{"formula": "CaCdV2O7", "sg": "C2", "xc": "PET-OMAD-S (machine-learned potential)", "K_0 [GPa]": 82}
{"formula": "Hf2ZrSe3Te3", "sg": "P3m1", "xc": "LDA", "D(E) averaged from about 0.2 eV below to about 0.2 eV above E_F [states/eV per atom]": 0.223}